{"formula": "an O vacancy with Mg in place of Hf beside it near the interface of amorphous HfO2 on amorphous In2O3", "case": "0.6 Å into the amorphous In2O3 from interface 1", "xc": "HISS", "remark": "one site in one model; a metastable level in HSE06; the glass itself may hold the carrier; the same calculation in HSE06 missed its lab check", "transition level above valence band of amorphous In2O3 (-1/-2) [eV]": 2.76}